Simulation summary

optB88-vdW//rev-vdW-DF2 predicts that Ir(CH2CHCH2)3 on NH-precovered Ir(211) (7.7 NH/nm²) (lateral cell area: 1.82 nm²) (remark: the same calculation in rev-vdW-DF2 missed its lab check on clean surfaces) has an E_ads (negative if bound) of -1.73 eV and a change in adsorption energy relative to the clean surface (positive = weaker binding) of 3.60 eV.
r2SCAN+rVV10//rev-vdW-DF2 gives chd adsorbed on Rh(111) precovered with 3.0 PF3 per nm² (1.01 nm² cell, chd: 1,3-cyclohexadiene) (remark: the same calculation in rev-vdW-DF2 missed its lab check on clean surfaces; the slab's lower magnetic state isn't used) an E_ads (negative if bound) of -2.73 eV and a change in adsorption energy relative to the clean surface (positive = weaker binding) of 0.08 eV.
optB88-vdW//rev-vdW-DF2 gives SiH2Cl2 on Si-terminated Mo3Si(110) with 8.9 preadsorbed Si atoms per nm² (lateral cell area: 1.35 nm²) (remark: the same calculation in rev-vdW-DF2 missed its lab check on clean surfaces) an E_ads (negative if bound) of -0.55 eV.
r2SCAN+rVV10 predicts that fluorinated α-Al2O3(1-102) (8.2 nm⁻² terminal F, 8.2 nm⁻² bridging F) with adsorbed O3 (molecular adsorption, coverage 0.82 nm⁻²) (remark: not checked against measurements; the surface is metastable, as it has a lower form; a bond of the surface opens) has an adsorption energy E_ads (negative = exothermic) of -0.97 eV.
rev-vdW-DF2 gives adsorbed CH3 on Mo(321) (cyclopentadienyl precoverage 2.4 nm⁻²) (lateral cell area: 1.67 nm²) (remark: this method missed its lab check on clean surfaces; the layer has a lower arrangement that the search missed) an E_ads (negative if bound) of -2.40 eV.
optB88-vdW//rev-vdW-DF2 predicts that (CH3)3CNH2* on F-precovered Ru(0001), 11.8 F nm⁻² (lateral cell area: 1.02 nm²) (remark: the same calculation in rev-vdW-DF2 missed its lab check on clean surfaces) has an E_ads (negative if bound) of -2.04 eV and a change in adsorption energy relative to the clean surface (positive = weaker binding) of -0.56 eV.
rev-vdW-DF2//r2SCAN+rVV10 predicts that O2 adsorbed on the β-Si3N4(0001) surface bearing 6.0 Cl and 6.0 NH groups per nm² (molecular adsorption, coverage 0.67 nm⁻²) (remark: not checked against measurements) has an adsorption energy E_ads (negative = exothermic) of -0.08 eV.
rev-vdW-DF2//r2SCAN+rVV10 gives NF3 on aminated monoclinic HfO2(001) bearing 3.8 nm⁻² bridging NH2 and 3.8 nm⁻² bridging OH (molecular adsorption, coverage 0.95 nm⁻²) (remark: not checked against measurements; the surface is metastable, as it has a lower form; at best metastable, as a reacted form is lower in r2SCAN+rVV10) an adsorption energy E_ads (negative = exothermic) of -0.22 eV.
RPBE//rev-vdW-DF2 gives CH3 on θ-CuAl2(001), Al-terminated, precovered with dmap at 3.3 nm⁻² (1.83 nm² cell, dmap: 1-dimethylamino-2-propoxide) (remark: the same calculation in rev-vdW-DF2 missed its lab check on clean surfaces) an E_ads (negative if bound) of -2.21 eV.
RPBE//rev-vdW-DF2 gives the SiH3CH3 adsorbate on the NiSi(111) slab with mixed Ni–Si termination and a pre-existing adlayer of 1.7 CH2CHCH2 units per nm² (lateral cell area: 1.16 nm²) (remark: the same calculation in rev-vdW-DF2 missed its lab check on clean surfaces) an E_ads (negative if bound) of 0.22 eV and a change in adsorption energy relative to the clean surface (positive = weaker binding) of 0.07 eV.
r2SCAN+rVV10//rev-vdW-DF2 gives PF3 adsorbed on Al/Rh-terminated RhAl(110) precovered with 4.0 Al(CH3) per nm² (1.01 nm² cell) (remark: the same calculation in rev-vdW-DF2 missed its lab check on clean surfaces) an E_ads (negative if bound) of -2.19 eV and a change in adsorption energy relative to the clean surface (positive = weaker binding) of -0.05 eV.
rev-vdW-DF2//r2SCAN+rVV10 gives InMe3 adsorbed on Ge(100)-(2×1), with one SH and one H on each dimer, and every SH on the same side of the row (molecular adsorption, coverage 0.78 nm⁻²) (remark: not checked against measurements; at best metastable, as a reacted form is lower in r2SCAN+rVV10) an adsorption energy E_ads (negative = exothermic) of -0.62 eV.
r2SCAN+rVV10//rev-vdW-DF2 predicts that AlH(CH3)2* on Al/Ni-terminated NiAl(110) bearing 1.2 pre-adsorbed N,N′-diisopropylacetamidinate (iPr-amd) ligands per nm² (1.64 nm² cell, iPr-amd: N,N'-diisopropylacetamidinate) (remark: the same calculation in rev-vdW-DF2 missed its lab check on clean surfaces) has an E_ads (negative if bound) of -1.98 eV.
vdW-DF2 gives MoF6 adsorbed on the bare (100) facet of Cu (molecular adsorption, coverage 0.99 nm⁻²) (remark: the same calculation in r2SCAN+rVV10 missed its lab check) an adsorption energy E_ads (negative = exothermic) of -1.60 eV.
HSE06-D3//r2SCAN+rVV10 gives aniline adsorbed on GaN(10-10), with one OH on each top Ga and one H on each top N (coverage 1.01 per nm², intact) (remark: not checked against measurements) an adsorption energy E_ads (negative = exothermic) of -0.83 eV.
rev-vdW-DF2//r2SCAN+rVV10 predicts that acetic acid adsorbed on GaAs(110), with one OH on each top Ga and one H on each top As (molecular adsorption, coverage 0.74 nm⁻²) (remark: not checked against measurements; the surface is metastable, as it has a lower form) has an adsorption energy E_ads (negative = exothermic) of -0.87 eV.
HSE06-D3//r2SCAN+rVV10 gives the N adatom on F-terminated Si(111), each top Si atom bearing one F (0.87 adsorbates per nm²) (remark: not checked against measurements; an idealized termination) an adsorption energy E_ads (negative = exothermic) of -4.27 eV and an E_ads (vs. ½ N2) of 0.64 eV.